First-principles data

According to r²SCAN, a Ga vacancy with added 2 H near the interface of amorphous SiO2 on amorphous InGaZnO4 (model 2) (2.4 Å into the amorphous InGaZnO4 from interface 1) (remark: one site in one model; shallow levels aren't counted; the defect moves or rebonds away from this site; includes a wider rearrangement of the stack) has a stable charge with the Fermi level at the VBM of amorphous InGaZnO4 of 3 e and a stable charge with the Fermi level at the CBM of amorphous InGaZnO4 of -1 e. According to HSE06 (partly with r2SCAN force constants) + T-matrix and Boltzmann transport, O on As's site in zinc-blende AlAs (space group F-43m) (charge +1, O relaxed off the site, no free-carrier scattering, 1e20 defects/cm³) (remark: the same calculation in r2SCAN missed its lab check on dopants that give free carriers) has a mean phonon-defect scattering rate from the mass change alone (0.5 THz) of 0.0095 ns⁻¹, a mean phonon-defect scattering rate from the mass change alone (1 THz) of 0.15 ns⁻¹, a mean phonon-defect scattering rate from the mass change alone (1.5 THz) of 0.81 ns⁻¹, a mean phonon-defect scattering rate from the mass change alone (2 THz) of 2.8 ns⁻¹, a mean phonon-defect scattering rate from the mass change alone (3 THz) of 20 ns⁻¹ and a mean phonon-defect scattering rate from the mass change alone (4 THz) of 59 ns⁻¹. At the RPBE on rescaled rev-vdW-DF2 geometries level, C adsorbed on Si-terminated IrSi(011) (axes b < a < c, 1.3 C atoms/nm², most stable site) (remark: the same calculation in rev-vdW-DF2 missed its lab check on pure metals) shows an adsorption energy (C taken from gaseous CH4 minus 2 H2, negative if exothermic) of 3.04 eV. At the HSE06 level, an iron substitutional on titanium (Fe_Ti) in anatase (titania) (in its lowest form at each charge) (remark: the supercell may bias an open shell's anisotropy; not checked against measurements) shows a change in formation energy at a hydrostatic volume change of -1.5% (charge 0) of -24 meV, a change in formation energy at a hydrostatic volume change of +1.5% (charge 0) of 19 meV, a change in formation energy at +2% biaxial strain in the (001) plane (charge 0) of -131 meV, a change in formation energy at -1% strain under uniaxial stress along [100] (charge 0) of 2 meV and a change in formation energy at +1% strain under uniaxial stress along [100] (charge 0) of -41 meV. At the r2SCAN+rVV10 level, one Xe atom in amorphous SiOCN with 11% H (modelled as Si40O40N18C10H14) (remark: not checked against measurements; the glass is a bond-switching model) shows a barrier to permeation (highest point of the easiest path through the glass, relative to the free gas, median over 5 cells) of 2.40 eV, a barrier to permeation with zero-point energy (highest point of the easiest path through the glass, relative to the free gas, median over 5 cells) of 2.42 eV, a barrier to diffusion (highest point of the easiest path through the glass, relative to the lowest site, median over 5 cells) of 2.76 eV and a barrier to diffusion with zero-point energy (highest point of the easiest path through the glass, relative to the lowest site, median over 5 cells) of 2.77 eV. According to RPBE//rev-vdW-DF2, the reaction RuOF4(g) + 2 N2H4(g) → Ru(s) + NHNH(g) + N2(g) + H2O(g) + 4 HF(g) (remark: this method missed its lab check, putting depositions too far uphill) has an electronic reaction energy of -3.75 eV, a reaction free energy with each gas at 1 bar (200 °C) of -6.74 eV, a reaction free energy with each gas at 1 bar (300 °C) of -7.29 eV and a reaction free energy with each gas at 1 bar (400 °C) of -7.84 eV. At the LAK on r2SCAN geometries level, an O atom (neighbours Zn at 1.92 Å (which has 4 O), In at 2.05 Å (5 O), In at 2.09 Å (5 O); 3.07 Å from the defect) at an O vacancy (charge +1; the missing O was bonded to 2 In, 1 Ga and 1 Zn; nearest metals Zn at 2.1 Å, In at 2.2 Å, In at 2.3 Å, Ga at 2.5 Å and In at 3.3 Å) in amorphous In-Ga-Zn oxide (In:Ga:Zn = 1:2:1) (remark: not checked against measurements; a learned potential made the glass; this form is never the stable one in HSE06) shows an isotropic ¹⁷O hyperfine coupling of -39.2 MHz, a principal ¹⁷O hyperfine value (smallest in size) of -31.8 MHz, a principal ¹⁷O hyperfine value (middle in size) of -32.2 MHz and a principal ¹⁷O hyperfine value (largest in size) of -53.5 MHz. At the r2SCAN ΔSCF on r2SCAN+rVV10 geometries level, an O atom (in C8H11O2Si; bonded to C and Si; accepting an H bond from O; one of 2 alike) of the adsorbed product of the step O-H* + SiPh(OMe)3 → O-SiPh(OMe)2* + MeOH on (101) surface of α-cristobalite SiO2 with a single-silanol density of 4.9 nm⁻² (coverage 0.61 per nm²) (remark: not checked against measurements; the product may have lower forms) shows a core-level O 1s binding-energy shift (relative to O bonded to C and Si in gaseous SiPh(OMe)3) of 0.46 eV, an initial-state part of the O 1s shift (relative to O bonded to C and Si in gaseous SiPh(OMe)3) of 1.25 eV and a final-state (screening) part of the O 1s shift (relative to O bonded to C and Si in gaseous SiPh(OMe)3) of -0.79 eV. At the HSE06 on r2SCAN+rVV10 geometries level, ZrO2 with the monoclinic P21/c crystal structure (clamped to the polar phase's (001) plane at -3% biaxial strain, in its own lowest orientation) (remark: not checked against measurements) shows a highest filled level relative to the polar Pca21 film's (aligned at the anions) of -0.15 eV and a lowest empty level relative to the polar Pca21 film's (aligned at the anions) of -0.24 eV. At the rev-vdW-DF2 level, SiH3N(CH3)2 adsorbed on Co/Si-terminated CoSi(100) precovered with 1.3 iPr-amd per nm² (1.56 nm² cell, iPr-amd: N,N'-diisopropylacetamidinate) (remark: it may split as it lands) shows a longest Si-H bond length within the adsorbate of 1.81 Å. According to PBE0-D3(BJ)//ωB97X-D3(BJ), the gas-phase dissociative electron attachment e⁻ + Si(NMe2)(OMe)3 → Si(OMe)3⁻ + NMe2 (remark: not checked against measurements) has a thermochemical threshold energy at 0 K of 2.85 eV. At the RPBE on r2SCAN+rVV10 geometries level, a shorted capacitor of wurtzite Al0.75Sc0.25N (0001) between Ta-ended TaC(111) electrodes (8 cation planes thick, ordered alloy with zigzag chains of the rarer cation, rock-salt TaC strained to fit the film, abrupt single-domain model) (remark: the same calculation in HSE06 missed its lab check) shows an electron barrier (interface that the polarization points away from) of 1.48 eV, an electron barrier (interface that the polarization points toward) of 0.65 eV, a hole barrier (interface that the polarization points away from) of 2.12 eV and a hole barrier (interface that the polarization points toward) of 2.95 eV. According to HSE06-D3(BJ)//r2SCAN+rVV10, the reaction MoO2Cl2 → MoO2Cl* + Cl* at a full inhibitor layer of (dimethylamino)trimethylsilane (bound by SiMe3(NMe2) → SiC4H12N* + CH3*; 0.9 per nm²) on bare amorphous Al2O3 (1.11 nm² cell) (remark: not checked against measurements; one patch of a glass that a learned potential made) has a transition-state energy (relative to the separated reactants) of -0.35 eV, an activation barrier (from the adsorbed state) of 1.27 eV and a reaction energy (from the separated reactants to the adsorbed products) of -1.22 eV. According to PBE0-D3(BJ) on r2SCAN+rVV10 geometries, the reaction Si-N + HF → Si-F + H-N of one molecule with one Si-N bond in Si44N62H26 model of a-SiN:H with 20% hydrogen content (at one 1.79 Å bond picked for a low transition state, with the attacked Si bonded to 1 H and 3 N, and the leaving N to 1 H and 2 Si at angles of 109° and 136° to the bond) (remark: the glass is a bond-switching model; the molecule falls apart with no barrier) has a calculated gap of the cell at Γ (in the product) of 5.99 eV. At the B2GP-PLYP-D3(BJ)//ωB97X-D3(BJ) level, dissociative electron attachment to gas-phase CClBr yielding CBr⁻ + Cl (remark: not checked against measurements) shows a thermochemical threshold energy at 0 K of 1.82 eV. At the LAK on r2SCAN geometries level, an H atom (neighbours Ga at 1.62 Å (which has 3 O), Ga at 1.75 Å (4 O); nearest O at 2.53 and 2.58 Å) at an O vacancy holding one H (charge 0; as H on metal; the missing O was bonded to 2 Ga and 1 Zn; nearest metals Ga at 1.6 Å, Ga at 1.8 Å, Zn at 2.1 Å, Ga at 3.2 Å and Ga at 3.3 Å) in amorphous gallium zinc oxide with an atomic Ga:Zn ratio of 2:1 (remark: a learned potential made the glass; this form is never the stable one in HSE06) shows a net s spin on the atom (in its PAW sphere) of 0.000 electrons. According to rev-vdW-DF2, Rh(110) with one Rh atom 1.2 Å below the surface replaced by Sn (remark: this method missed its lab check on pure metals) has a substitution energy (Sn taken from solid α-Sn, Rh returned to solid Rh) of -1.18 eV. According to ωB97M-V//ωB97X-D3(BJ), gaseous SiF(NCO) (name: fluoro(isocyanato)silicon) has a change in the cation's energy on relaxing from the neutral's geometry of -0.47 eV and a change in the anion's energy on relaxing from the neutral's geometry of -0.22 eV. According to RPBE on rescaled rev-vdW-DF2 geometries, the CoAl(110) slab with one P atom substituted at the Al site 4.1 Å below its Al/Co-terminated surface (remark: the same calculation in rev-vdW-DF2 missed its lab check on pure metals) has a substitution energy (P taken from gaseous PH3 minus 3/2 H2, Al returned to solid Al) of 0.69 eV. At the LAK + Landauer transport level, the bcc Mo(110) / one sheet of graphene / hcp Ru(0001) junction (listed from the bottom up, matched at 17:24:18 surface cells, strained by up to 2.6%, each crystal's close-packed rows turned from the last one's by 5° then 29°, taking the sheet's zigzag rows) (remark: the same calculation in r2SCAN missed its lab check on sharp joins of pure metals; an idealized interface; a layer is distorted or partly rebuilt) shows a specific resistance of 3.14 fΩ m², a mean electron reflection probability (incident from the lower Mo) of 77.0 %, a mean electron reflection probability (incident from the upper Ru) of 84.7 % and a Landauer conductance per area of 0.2575 ×10¹⁵ S/m². At the r2SCAN+rVV10//rev-vdW-DF2 level, cyclo[CH2CH2CH2CH2CH2CH2CH2CH2] adsorbate on the Al-terminated θ-CuAl2(001) facet (remark: the same calculation in rev-vdW-DF2 missed its lab check) shows an adsorption energy (negative if bound) of -0.53 eV and a formation energy (against CH4(g) and H2(g)) of 5.65 eV. According to r2SCAN+rVV10, yttrium-doped wurtzite AlN (16.7% of cation sites) (stress-free, one quasi-random Al40Y8N48 cell) has an effective coordination number of Al of 4.0, a mean bond length of Al of 1.907 Å, an effective coordination number of Y of 4.0, a mean bond length of Y of 2.208 Å, an effective coordination number of N of 3.7 and a mean bond length of N of 1.924 Å. At the HSE06 level, a C dangling bond (backed by three Si) near the interface of SiO2 on the polar faces of 4H-SiC (0.8 Å into the 4H-SiC from interface 2, the C face, (000-1), of 4H-SiC against SiO2, total charge 0, reaction: C• + H2O → C-OH + H) (remark: one path at one site in one model; the released atom ends up bonded, not free; an end point may not be fully relaxed; not checked against measurements) shows a reverse barrier of 0.86 eV. At the LAK on r2SCAN geometries level, an In atom (bonded to 5 O and 1 H; to 6 O without the defect; 1.95 Å from the defect) at an O vacancy holding one H (charge +1; as H on metal; the missing O was bonded to 2 In and 1 Ga; nearest metals In at 2.1 Å, In at 2.2 Å, Ga at 2.9 Å, Zn at 3.8 Å and Zn at 4.1 Å) in amorphous InGaZnO4 of low density (5.53 g/cm³) (remark: such values missed their lab check, which had only other elements; a learned potential made the glass) shows a quadrupole coupling C_Q of ¹¹⁵In of 239 MHz. At the r2SCAN+rVV10 level, a rutile cell of 16 TiO2 formula units with 2 Ti replaced with Al and 1 O atom removed (lowest arrangement found, (100) film at +1% biaxial strain, space group P1) (remark: not checked against measurements; the rutile cell can't hold a distortion that may lower it) shows an effective coordination number of Ti of 5.6, a largest displacement of Ti from its ideal site of 0.39 Å and a largest displacement of O from its ideal site of 0.18 Å. According to r2SCAN-D4/SMD//B3LYP-D4, the breaking of the Si-O bond in a cluster model of SiO2, Si(OSiH3)2(OH)-OSiH3, on reaction with H2PO4⁻ in the aqueous phase (3 further explicit waters, etchant at 1 mol/L, associative path) (remark: this method missed its lab check) has a Gibbs energy barrier at 25 °C (largest rise from the reactants or any minimum reached first) of 49.2 kJ/mol and a log10 of the Eyring rate per bond in s⁻¹ (25 °C, 1 mol/L of etchant) of 4.2. At the r²SCAN level, migration of the cobalt interstitial in ferroelectric orthorhombic hafnia (path: the lowest for long-range travel along one line, charge +3) (remark: a change of spin could lower the barrier; the supercell may bias an open shell's anisotropy; a doubtful electronic state; not checked against measurements) shows a migration barrier at a hydrostatic volume change of -1.5% of 2.843 eV, a migration barrier at a hydrostatic volume change of +1.5% of 2.900 eV, a migration barrier at -2% biaxial strain in the (001) plane of 2.722 eV, a migration barrier at +2% biaxial strain in the (001) plane of 3.051 eV, a migration barrier at -1% strain under uniaxial stress along [100] of 2.816 eV and a migration barrier at +1% strain under uniaxial stress along [100] of 2.946 eV. At the PBEsol level, Sc-substituted wurtzite GaN (33.3% of all cation sites) with neighboring c-plane cation layers filled one by one (stress-free, Ga32Sc16N48 cell) (remark: not checked against measurements) shows a longitudinal sound speed along c at open circuit of 7.45 km/s. According to r2SCAN+rVV10, dimethylbis(methylcyclopentadienyl)hafnium adsorbed on a full inhibitor layer of acetylacetone (enol) (bound by Hacac + NH2* → C5H7O2* + NH3; 3.4 per nm²) on amorphous Si3N4 film surface with NH2 and NH site densities of 4.3 and 4.3 nm⁻², respectively (1.16 nm² cell) (remark: one patch of a glass that a learned potential made; the slab has a lower form) has a shortest distance from the molecule's H to an inhibitor's H of 2.15 Å, a height of the precursor's Hf above the undisturbed layer's top heavy atom of 2.9 Å and a net Bader charge of the adsorbed molecule of 0.00 e. According to transition-state theory on r2SCAN+rVV10, the reaction [C6H5S]* + Ru(tmm)(CO)3 → [C6H5S]Ru(tmm)(CO)2* + CO (Ru(tmm)(CO)3 = tricarbonyl(trimethylenemethane)ruthenium) at a full inhibitor layer of benzenethiol (bound by PhSH → C6H5S* + ½ H2; 2.8 per nm²) on bare TiN(100) (1.78 nm² cell, gas at 10 Pa) (remark: not checked against measurements; a higher saddle may lie on the way; a spectator ligand has slipped on or left its metal; an unconfirmed saddle; its electronic state is in doubt; the separated products may be too high; with estimated vibrations) has a log10 of the net rate per site in s⁻¹, ignoring competing reactions (150 °C) of -14.1, a log10 of the net rate per site in s⁻¹, ignoring competing reactions (250 °C) of -11.9 and a log10 of the net rate per site in s⁻¹, ignoring competing reactions (350 °C) of -10.3. According to LAK with a full core hole on r2SCAN geometries, an O atom (of a hydroxyl; neighbours Zn at 2.08 Å (which has 4 O), Zn at 2.08 Å (4 O), Zn at 2.23 Å (4 O); H at 0.971 Å; 0.97 Å from the defect) at interstitial H (charge +1; as a hydroxyl; nearest metals Zn at 2.5 Å, Zn at 2.6 Å, Zn at 2.6 Å, Zn at 2.7 Å and Zn at 2.7 Å) in amorphous In-Zn oxide (In:Zn = 1:1) (1 eV broadening, energy scale calibrated to ZnO's measured peak) (remark: such values missed their lab check; a learned potential made the glass; the structure isn't a minimum in HSE06; includes a lasting rearrangement of the glass) has an onset of the O K-edge absorption (where the cross-section reaches 0.25 Mb) of 533.57 eV, a centroid of the O K-edge absorption (over 528 to 548 eV) of 539.14 eV, a peak energy of the O K-edge absorption (1st of 2 peaks) of 535.4 eV and a peak energy of the O K-edge absorption (2nd of 2 peaks) of 543.5 eV. At the scalar-relativistic LDA level, an isolated neutral Sn–W atom pair (lowest electronic state found, relative to the separate atoms) (remark: not checked against measurements; lacks spin-orbit coupling, which matters here) shows an interaction energy (1.8 Å apart) of 6.333 eV, an interaction energy (2 Å apart) of 0.347 eV, an interaction energy (2.2 Å apart) of -2.245 eV and an interaction energy (2.4 Å apart) of -3.217 eV.